Simulation summary

| Crystal | System | Theory | Remark | Result |
|---|---|---|---|---|
| Si₃Ge (P-4m2) doped to a level of 3.8×10²⁰/cm³ by replacing 1.04% of its Si with P | ordered alloy, periodic array of neutral dopants, site next to 4 Si, undoped r2SCAN lattice, site symmetry -42m, no SOC | HSE06 on r²SCAN geometries | not checked against measurements; another form is close in energy, and other methods may prefer it | Fermi energy referenced to the CBM (RBA, dopant-free host, same electron density) 0.297 eV; DOS at the Fermi level in the rigid-band approximation (undoped host, same electron density) 3e+21 per eV per cm³ |
| substitutionally Ce-doped Zn₂SnO₄ (P₄₁₂₂) (6.25% of Zn sites, 1.5×10²¹ cm⁻³) | neutral dopants periodically arranged on sites of symmetry 2 with 4-fold oxygen coordination, undoped lattice constants from r2SCAN, SOC omitted | TASK on r²SCAN geometries | not checked against measurements | Fermi energy measured from the bottom of the conduction band in the dopant-free host with as many added electrons and a uniform neutralizing background 1.301 eV |
| Pmc21 MgZnO₂ doped with 1.3×10^21 cm^-3 Ta on Mg sites (6.25% substitution) | ordered alloy, periodic array of neutral dopants, at the undoped r2SCAN lattice, site symmetry 1, no spin-orbit coupling | LAK on r²SCAN geometries | not checked against measurements; another form is close in energy, and other methods may prefer it | εF − εc 0.651 eV |
| GaAlAs₂ (P-4m2) at a substitutional S doping level of 1.4×10²¹/cm³ (6.25% of As positions) | periodically doped ordered alloy, neutral impurities, r2SCAN cell parameters from before doping, excluding SOC | HSE06 on r²SCAN geometries | not checked against measurements | Fermi energy referenced to the CBM (RBA, dopant-free host, same electron density) 0.515 eV; DOS at the Fermi level in the rigid-band approximation (undoped host, same electron density) 7e+21 per eV per cm³ |
| rutile GeO2 (P42/mnm) with F on 2.08% of the O sites (1.5×10²¹ cm⁻³) | periodic array of neutral dopants, at the undoped r2SCAN lattice, no spin-orbit coupling | LAK on r²SCAN geometries | not checked against measurements | Fermi energy referenced to the CBM (RBA, dopant-free host, same electron density) 1.263 eV; DOS at the Fermi level in the rigid-band approximation (undoped host, same electron density) 2.3e+21 per eV per cm³ |
| BP (F-43m) with 6.25% of the B atoms replaced by Ge (2.7×10²¹ cm⁻³) | without spin-orbit coupling, periodic arrangement of neutral dopant atoms, undoped bulk r2SCAN cell dimensions | DFT-r2SCAN | not checked against measurements | Fermi energy measured from the bottom of the conduction band in the dopant-free host with as many added electrons and a uniform neutralizing background 0.469 eV |
| BP (F-43m) with Te on 1.56% of the P sites (6.7×10²⁰ cm⁻³) | periodic array of neutral dopants, at the undoped r2SCAN lattice, no spin-orbit coupling | LAK on r²SCAN geometries | not checked against measurements | Fermi energy referenced to the CBM (RBA, dopant-free host, same electron density) 0.188 eV; DOS at the Fermi level in the rigid-band approximation (undoped host, same electron density) 5.4e+21 per eV per cm³ |
| heavily Cl-doped α-Ga₂O₃ (R-3c), [Cl] = 6.5×10²⁰ cm⁻³ (1.04% of O sites) | without spin-orbit coupling, periodic arrangement of neutral dopant atoms, undoped bulk r2SCAN cell dimensions | TASK on r²SCAN geometries | not checked against measurements | εF − εc 0.821 eV |
| Si₃Ge (P-4m2) doped with bismuth to 3.8×10²⁰ cm⁻³ (3.12% of the germanium sites) | periodically doped ordered alloy, neutral impurities, r2SCAN cell parameters from before doping, excluding SOC | TASK on r²SCAN geometries | not checked against measurements; the Fermi level is uncertain; the sampled k-points may miss some valleys | εF − εc 0.378 eV |
| heavily Zr-doped α-Ga₂O₃ (R-3c), [Zr] = 6.5×10²⁰ cm⁻³ (1.56% of Ga sites) | without spin-orbit coupling, periodic arrangement of neutral dopant atoms, undoped bulk r2SCAN cell dimensions | DFT-r2SCAN | not checked against measurements | Fermi energy measured from the bottom of the conduction band in the dopant-free host with as many added electrons and a uniform neutralizing background 0.885 eV |
| GaSb (F-43m) with 6.25% of the Ga atoms replaced by Ge (1.1×10²¹ cm⁻³) | ordered doping with neutral centers, lattice parameters constrained to undoped r2SCAN+rVV10 values, excluding spin-orbit coupling | DFT-r2SCAN | not checked against measurements; the Fermi level is uncertain; the sampled k-points may miss some valleys | εF − εc 0.668 eV |
| Cl-doped wurtzite CdS (P6₃mc) with Cl on 1.39% of the S sites (2.8×10²⁰ cm⁻³) | ordered doping with neutral centers, lattice parameters constrained to undoped r2SCAN+rVV10 values, excluding spin-orbit coupling | LAK on r²SCAN geometries | not checked against measurements | εF − εc 0.617 eV |
| c-ZnS:Cl (F-43m) with Cl_S on 6.25% of S sites, 1.6×10²¹ cm⁻³ | without spin-orbit coupling, periodic arrangement of neutral dopant atoms, undoped bulk r2SCAN cell dimensions | TASK on r²SCAN geometries | not checked against measurements | Fermi energy referenced to the CBM (RBA, dopant-free host, same electron density) 0.969 eV; DOS at the Fermi level in the rigid-band approximation (undoped host, same electron density) 9.6e+21 per eV per cm³ |
| c-BN:Ge (F-43m) with Ge_B on 1.56% of B sites, 1.3×10²¹ cm⁻³ | without spin-orbit coupling, periodic arrangement of neutral dopant atoms, undoped bulk r2SCAN cell dimensions | LAK on r²SCAN geometries | not checked against measurements | Fermi energy referenced to the CBM (RBA, dopant-free host, same electron density) 0.467 eV; DOS at the Fermi level in the rigid-band approximation (undoped host, same electron density) 4.5e+21 per eV per cm³ |
| GaN (P63mc) with Hf on 1.39% of the Ga sites (6.1×10²⁰ cm⁻³) | periodic array of neutral dopants, at the undoped r2SCAN lattice, no spin-orbit coupling | DFT-r2SCAN | not checked against measurements | Fermi energy measured from the bottom of the conduction band in the dopant-free host with as many added electrons and a uniform neutralizing background 0.970 eV |
| Ta_Ti-doped cubic SrTiO₃ (Pm-3m) at 3.7% Ti-site occupancy (6.2×10^20 cm^-3) | without spin-orbit coupling, periodic arrangement of neutral dopant atoms, undoped bulk r2SCAN cell dimensions | TASK on r²SCAN geometries | not checked against measurements; forms that distort the whole host were lower | Fermi energy measured from the bottom of the conduction band in the dopant-free host with as many added electrons and a uniform neutralizing background 0.103 eV |
| α-Ga2O3 (R-3c) with Si on 1.56% of the Ga sites (6.5×10²⁰ cm⁻³) | periodic array of neutral dopants, at the undoped r2SCAN lattice, no spin-orbit coupling | TASK on r²SCAN geometries | not checked against measurements | Fermi energy referenced to the CBM (RBA, dopant-free host, same electron density) 0.822 eV; DOS at the Fermi level in the rigid-band approximation (undoped host, same electron density) 1.4e+21 per eV per cm³ |
| Ta_Ga-doped α-Ga₂O₃ (R-3c) at 6.25% Ga-site occupancy (2.6×10^21 cm^-3) | without spin-orbit coupling, periodic arrangement of neutral dopant atoms, undoped bulk r2SCAN cell dimensions | DFT-r2SCAN | not checked against measurements; dopant states pin the Fermi level, so the carrier count is an estimate | Fermi energy referenced to the CBM (RBA, dopant-free host, same electron density) 0.994 eV; DOS at the Fermi level in the rigid-band approximation (undoped host, same electron density) 1.5e+21 per eV per cm³ |
| In₂O₃ (Ia-3) doped with iodine to 9.5×10²⁰ cm⁻³ (2.08% of the oxygen sites) | without spin-orbit coupling, periodic arrangement of neutral dopant atoms, undoped bulk r2SCAN cell dimensions | TASK on r²SCAN geometries | not checked against measurements | Fermi energy measured from the bottom of the conduction band in the dopant-free host with as many added electrons and a uniform neutralizing background 1.119 eV |
| F-43m InSb host with selenium incorporated at 3.12% of the antimony lattice positions (4.5×10²⁰ cm⁻³) | ordered doping with neutral centers, lattice parameters constrained to undoped r2SCAN+rVV10 values, excluding spin-orbit coupling | LAK on r²SCAN geometries | not checked against measurements; the sampled k-points may miss some valleys | Fermi energy measured from the bottom of the conduction band in the dopant-free host with as many added electrons and a uniform neutralizing background 0.859 eV |
| 2H-CdS (P6₃mc) doped with Al at 6.25% of the Cd sites (1.2×10²¹ Al per cm³) | ordered doping with neutral centers, lattice parameters constrained to undoped r2SCAN+rVV10 values, excluding spin-orbit coupling | HSE06 on r²SCAN geometries | not checked against measurements | Fermi energy referenced to the CBM (RBA, dopant-free host, same electron density) 1.377 eV; DOS at the Fermi level in the rigid-band approximation (undoped host, same electron density) 2.2e+21 per eV per cm³ |
| MoSe₂ (2H polytype, P63/mmc) containing 3.2×10²⁰ Br atoms per cm³ on 1% of its Se lattice sites | non-SOC calculation, bulk layered phase, ordered array of charge-neutral dopants, undoped lattice constants from r2SCAN+rVV10 | r²SCAN on r²SCAN+rVV10 geometries | not checked against measurements; the sampled k-points may miss some valleys | Fermi energy measured from the bottom of the conduction band in the dopant-free host with as many added electrons and a uniform neutralizing background 0.083 eV |
| Y_Sr-doped cubic SrTiO₃ (Pm-3m) at 3.7% Sr-site occupancy (6.2×10^20 cm^-3) | without spin-orbit coupling, periodic arrangement of neutral dopant atoms, undoped bulk r2SCAN cell dimensions | DFT-r2SCAN | not checked against measurements; forms that distort the whole host were lower | Fermi energy referenced to the CBM (RBA, dopant-free host, same electron density) 0.112 eV; DOS at the Fermi level in the rigid-band approximation (undoped host, same electron density) 9.3e+21 per eV per cm³ |
| R3m InGaZnO₄ with 11.1% of the Zn atoms replaced by Tl (1.4×10²¹ cm⁻³) | crystalline, separate Ga and Zn layers, periodic dopants (q = 0), undoped r2SCAN cell, w/o SOC | LAK on r²SCAN geometries | not checked against measurements | Fermi energy measured from the bottom of the conduction band in the dopant-free host with as many added electrons and a uniform neutralizing background 1.312 eV |